First-principles data

tetragonal Fe8Co5B2 (space group I4_1/amd) | r²SCAN | strain at the best simple match to GaAs(001) that keeps its symmetry: 1.1 %
TaSi2–BP (110) interface | r²SCAN | interface energy: 2.25 J/m²
tetragonal Y2BiO2 (101)/orthorhombic PtSi (011) interface | r2SCAN+rVV10 | work of separation: 1.66 J/m² | shortest distance across: 1.69 Å | contact potential: -2.84 eV
orthorhombic ZrNi2RuBe2 (space group Cmmm), (201) facet, nonmagnetic calculation | r²SCAN | surface energy: 2.50 J/m²
TiO2 (100) [P4_2/mnm]/rhombohedral LiTaO3 (11-20) interface | r2SCAN+rVV10 | work of separation: 2.58 J/m² | shortest distance across: 1.86 Å | interface dipole: 0.334 eV
fcc Cu (100)/rock-salt LiF (100) interface | r2SCAN+rVV10 | shortest distance across: 2.66 Å | interface dipole: 0.986 eV
In0.1875Ga0.8125As0.6875Sb0.3125/GaAs1−xSbx (x = 0.5) heterostructure, pseudomorphic on InP(001) | HSE06 + spin-orbit coupling | electron barrier from the first layer into the second: 0.254 eV | hole barrier from the first layer into the second: -0.0822 eV | calculated first layer's gap: 0.569 eV | calculated second layer's gap: 0.741 eV
trigonal Si3N4 (10-10) with an orthorhombic perovskite NaMgF3 (010) overlayer, fit 2 | r2SCAN+rVV10 with HSE06 band edges | valence offset (film less substrate): -4.52 eV | conduction offset (film less substrate): -1.06 eV